{"compound": "adsorbate-free W (110) facet", "system": "surface W atom (bonded to 10 W, and to Cl of the adsorbate; level with the adsorbate-free surface's top heavy atom; one of 2 alike) beside reacted SiHCl3 (split into Cl2HSi (on W) and Cl (on W)), adsorbed at an areal density of 0.88/nm²", "method": "r2SCAN ΔSCF on r2SCAN+rVV10 geometries", "remark": "its lab check passed, but had no case like this; other products may be lower", "core-level W 4f7/2 binding energy (from the Fermi level, calibrated to one measured line) [eV]": 31.19, "core-level W 4f7/2 binding-energy shift (relative to the substrate's own line) [eV]": -0.20, "initial-state part of the W 4f7/2 shift (relative to the substrate's own line) [eV]": -0.06, "final-state (screening) part of the W 4f7/2 shift (relative to the substrate's own line) [eV]": -0.14}